First-principles data

1. rutile GeO2, diffusion of Ge-site Ta via Ge vacancies, charge state -3: r2SCAN meta-GGA migration barrier (along [0 0 1]) 4.17 eV, top of the highest hop in which the guest moves 3.48 eV, upper bound on the migration barrier (in all three dimensions) 4.46 eV
2. orthorhombic magnesium cadmium sulfide Mg2CdS3 (#43), migration of the Mg interstitial, ion charge: 2, path: the easiest: HSE06 on a learned potential's paths migration barrier 0.98 eV
3. rock-salt MgO, migration of the Na interstitial, charge state +1: RPA+ on HSE06's orbitals (remark: this method missed its lab check) migration barrier (in all three dimensions) 0.33 eV
4. monoclinic barium strontium oxide Ba5SrO6 (#12), V_O migration, ion charge: -2, path: the easiest: r2SCAN on a learned potential's paths migration barrier 0.89 eV
5. zinc-blende GaSb, migration of the P interstitial, charge state -1: r2SCAN meta-GGA (remark: The final single points moved r2SCAN's barrier by +0.25 eV, so it depends on the k-points, or on which electronic state a run finds) migration barrier (in all three dimensions) 0.79 eV
6. zircon-type ZrSiO4, migration of the F interstitial, charge state -1: r2SCAN meta-GGA migration barrier (along [0 0 1]) 0.13 eV, upper bound on the migration barrier (in all three dimensions) 0.38 eV
7. 4H-SiC, migration of the Al interstitial, charge state +1: CCSD(T) embedded in RPA+ (remark: this method missed its lab check) migration barrier (within the (0 0 1) plane) 1.29 eV
8. GaP, Cl migration by the interstitial mechanism, zinc-blende, charge +1: HSE06 hybrid DFT (remark: not checked against measurements) migration barrier (in all three dimensions) 1.31 eV
9. monoclinic ZrO2, migration of the Ru interstitial, charge state +1, unpaired electrons: 1: RPA+ on r2SCAN's orbitals (remark: this method missed its lab check) migration barrier (within the (1 0 0) plane) 3.05 eV
10. YOF (R-3m), Zr migration by the vacancy mechanism, rhombohedral, on Y's site, paired with a vacancy of Y, charge -2: r2SCAN meta-GGA (remark: In r2SCAN the search met a form with two or more host atoms on other elements' sites, 3.0 eV under the path's top) migration barrier (within the (0 0 1) plane) 3.24 eV, top of the highest hop in which the guest moves 3.24 eV
11. bixbyite Sc2O3, V_O migration, charge state +2: RPA+ on r2SCAN's orbitals (remark: not checked against measurements) migration barrier (one hop, over the second shortest distance, 2.74 Å) 1.29 eV
12. monoclinic titanium tin oxide Ti3SnO8 (#3), V_O migration, ion charge: -2, path: the easiest: r2SCAN on a learned potential's paths migration barrier 1.37 eV
13. garnet Y3Al5O12, migration of the N interstitial, charge state -1: r2SCAN meta-GGA (remark: this method missed its lab check) migration barrier (along [1 1 -1]) 0.96 eV
14. AlAs, Si migration by the vacancy mechanism, zinc-blende, on Al's site, paired with a vacancy of Al, charge -2: CCSD(T) embedded in RPA+ (remark: this method missed its lab check) migration barrier (in all three dimensions) 2.40 eV
15. diamond-cubic Si, migration of the W interstitial, charge state +1, unpaired electrons: 1: RPA+ on r2SCAN's orbitals (remark: If the spin changes on the way, to 3 unpaired electrons, the barrier in r2SCAN could be as low as 2.05 eV; If the spin changes on the way, to 3 unpaired electrons, the barrier in HSE06 could be as low as 1.92 eV; r2SCAN's gap at that k-point is only 0.25 eV in one structure, and the RPA is unsure at small gaps) migration barrier (in all three dimensions) 2.29 eV
16. MoS2 (P63/mmc), Cu migration by the interstitial mechanism, bulk 2H, charge +1: HSE06 hybrid DFT migration barrier (within the (0 0 1) plane) 0.38 eV
17. rock-salt CdO, V_Cd migration, ion charge: 2, path: the easiest: r2SCAN on a learned potential's paths migration barrier 1.14 eV
18. rhombohedral LaAlO3, migration of the Cl interstitial, charge state +1: HSE06 hybrid DFT (remark: this method missed its lab check) migration barrier (in all three dimensions) 2.01 eV
19. ordered zinc-blende InGaAs2, migration of the Pd interstitial, charge state 0: r2SCAN meta-GGA migration barrier (within the (0 0 1) plane) 0.20 eV
20. tetragonal scandium iron phosphide ScFe4P2 (#136), V_Fe migration, path: the easiest: r2SCAN on a learned potential's paths migration barrier 0.94 eV
21. HfSiO4 (I41/amd), Cl migration by the interstitial mechanism, zircon-type, charge -1: r2SCAN meta-GGA (remark: In r2SCAN a form with the displaced host atom further from the guest, or the host further rearranged, lies up to 0.6 eV below the lowest compact form) migration barrier (along [0 0 1]) 0.08 eV, upper bound on the migration barrier (in all three dimensions) 0.25 eV
22. In2O3, B migration by the interstitial mechanism, bixbyite, charge +3: RPA+ on r2SCAN's orbitals (remark: this method missed its lab check) migration barrier (in all three dimensions) 1.85 eV
23. C, As migration by the interstitial mechanism, diamond-cubic, charge +1, unpaired electrons: 2: RPA+ on HSE06's orbitals (remark: If the spin changes on the way, to 0 unpaired electrons, the barrier in r2SCAN could be as low as 7.98 eV; If the spin changes on the way, to 0 unpaired electrons, the barrier in HSE06 could be as low as 7.86 eV; The program warned of lost_moment) migration barrier (in all three dimensions) 8.23 eV
24. zinc-blende CdS (F-43m), Cd migration by the vacancy mechanism, charge: 2, path: the easiest: r2SCAN on a learned potential's paths migration barrier 0.82 eV
25. orthorhombic LaGaO3 (#62), V_O migration, ion charge: -2, path: the easiest: HSE06 on a learned potential's paths migration barrier 0.35 eV
26. zinc-blende ZnTe, migration of the C interstitial, charge state -2: RPA+ on HSE06's orbitals (remark: this method missed its lab check) migration barrier (in all three dimensions) 1.00 eV
27. bulk 2H-WS2, migration of the N interstitial, charge state 0, unpaired electrons: 1: HSE06 hybrid DFT (remark: this method missed its lab check) migration barrier (within the (0 0 1) plane) 2.76 eV
28. anatase TiO2, migration of the Mn interstitial, charge state +3, unpaired electrons: 4: RPA+ on HSE06's orbitals (remark: this method missed its lab check) migration barrier (in all three dimensions) 1.02 eV
29. ordered zinc-blende SiGe, migration of the P interstitial, charge state -1: RPA+ on r2SCAN's orbitals (remark: r2SCAN's gap at that k-point is only 0.30 eV in one structure, and the RPA is unsure at small gaps) migration barrier (in all three dimensions) 0.59 eV
30. cubic La2O3 (#206), migration of the La interstitial, ion charge: 3, path: the easiest: HSE06 on a learned potential's paths migration barrier 1.10 eV
31. β-Ga2O3, migration of the F interstitial, charge state -1: r2SCAN meta-GGA (remark: this method missed its lab check) migration barrier (along [0 1 0]) 0.54 eV
32. wurtzite GaN, diffusion of N-site F via N vacancies, charge state +3: CCSD(T) embedded in RPA+ (remark: The guest and the vacancy have formal charges of one sign, so they may repel, and be kept together only by the definition; this method missed its lab check) migration barrier (within the (0 0 1) plane) 3.44 eV